Simulation summary

Within r2SCAN, MgSc2Y (Immm, no. 71) is found to have a formation energy of 0.0 eV/atom.
Within r2SCAN+rVV10, C12H15ClO3 (P-1, no. 2) is found to have a formation energy of -0.3 eV/atom.
NbTiZr2 (Fm-3m, no. 225) was studied in r2SCAN, where its formation energy equals 0.1 eV/atom.
Within r2SCAN+rVV10, ThCu2K2Se4 (C2/m, no. 12) is found to have a formation energy of -1.3 eV/atom.
Sr3Ga2Sn3 (Cmcm) was studied in r2SCAN, where its formation energy equals -0.6 eV/atom.
DySrCsBr6 (P-31c, no. 163) was studied in r2SCAN+rVV10, where its formation energy equals -2.2 eV/atom.
Within r2SCAN, Y3ZnGe2 (Pnma) is found to have a formation energy of -0.8 eV/atom.
Within r2SCAN+rVV10, In2CsBr4 (C2, no. 5) is found to have a formation energy of -1.2 eV/atom.
YbCaAsCl (R3m, no. 160) was studied in r2SCAN+rVV10, where its formation energy equals -1.9 eV/atom.
Ru2Mn5Cr (C2, no. 5) was studied in r2SCAN, where its formation energy equals -0.1 eV/atom.
Within r2SCAN+rVV10, CuLaSrTe3 (P2_1/m, no. 11) is found to have a formation energy of -1.4 eV/atom.
ZnGe2As3 (Cc, no. 9) was studied in r2SCAN, where its formation energy equals -0.1 eV/atom.
Within r2SCAN, CoMn3As2 (P-4m2, no. 115) is found to have a formation energy of -0.4 eV/atom.
Within r2SCAN+rVV10, RbLiMgPo2 (I-4m2) is found to have a formation energy of -1.0 eV/atom.
Within r2SCAN, SrCa3Ag4 (P4/mmm) is found to have a formation energy of -0.3 eV/atom.
Within r2SCAN, Zn2Au4Ba3 (C2/m, no. 12) is found to have a formation energy of -0.7 eV/atom.
Rb4CaCd3F12 (Im-3m) was studied in r2SCAN, where its formation energy equals -3.0 eV/atom.
Ir3MnLa2 (R-3m, no. 166) was studied in r2SCAN, where its formation energy equals -0.7 eV/atom.
Within r2SCAN, Al2Ag3Y (Cmmm, no. 65) is found to have a formation energy of -0.3 eV/atom.
Ti2CrS6 (C2/m, no. 12) was studied in r2SCAN+rVV10, where its formation energy equals -1.2 eV/atom.
TlPuO5As (C2/c, no. 15) was studied in r2SCAN, where its formation energy equals -2.1 eV/atom.
Au3AgY2 (P-3m1, no. 164) was studied in r2SCAN, where its formation energy equals -0.7 eV/atom.
Within r2SCAN, NiCrAs (Pnma, no. 62) is found to have a formation energy of -0.3 eV/atom.
Within r2SCAN, CrTaB2 (Amm2, no. 38) is found to have a formation energy of -0.6 eV/atom.
Y2Zn2Al (Immm) was studied in r2SCAN, where its formation energy equals -0.4 eV/atom.
Within r2SCAN, Zn2Ni2Sc (C2/m, no. 12) is found to have a formation energy of -0.3 eV/atom.
CuLaSb (P-6m2, no. 187) was studied in r2SCAN, where its formation energy equals -0.9 eV/atom.
C14H15IO4S (P-1, no. 2) was studied in r2SCAN+rVV10, where its formation energy equals -0.2 eV/atom.
AgHfSc2 (P4/mmm, no. 123) was studied in r2SCAN, where its formation energy equals -0.1 eV/atom.
Within r2SCAN, RuWB (C2/m, no. 12) is found to have a formation energy of -0.2 eV/atom.
Within r2SCAN, Co5Pt (P4/mmm) is found to have a formation energy of 0.0 eV/atom.
Within r2SCAN, AuLa2Ge3 (Fmmm, no. 69) is found to have a formation energy of -0.9 eV/atom.